Computed values

- 4H-silicon carbide [P6₃mc, No. 186], Fᵢ-Ti_{Si}, 4H phase, q = -1, Si lattice site with 4 Si–C distances of 1.89–1.90 Å: DFT-r2SCAN (remark: such values missed their lab check) carbon 1s initial-state chemical shift in binding energy, referenced to the perfect lattice and averaged over the 2 atoms in the lower-valued of 2 distinct sets lying 2.0 Å from the centre of the defect -1.05 eV, C 1s BE(defective) − BE(pristine), initial state only, single atom, higher-valued of 2 kinds of site at 2.0 Å from the defect centre -0.78 eV, average change in silicon 2p binding energy from its perfect-crystal value for 2 atoms 2.4 Å from the defect center (initial-state approximation) -0.21 eV, average change in silicon 2p binding energy from its perfect-crystal value for 2 atoms 2.7 Å from the defect center (initial-state approximation) -0.33 eV, initial-state C 1s ΔBE referenced to the defect-free host (1 atom, distance to defect center 2.9 Å, algebraic minimum over 2 nonequivalent sites at that distance) -0.77 eV, carbon 1s initial-state chemical shift in binding energy, referenced to the perfect lattice and averaged over the 2 atoms in the higher-valued of 2 distinct sets lying 2.9 Å from the centre of the defect -0.52 eV